Formula & Symmetry & Functional & Cell volume per atom [Å³ per atom] \\
\hline
Ir$_{2}$B & P2$_{1}$/m & r2SCAN meta-GGA & 12.4 \\
SrLaNiTaO6 & Pc & r²SCAN+U & 12.6 \\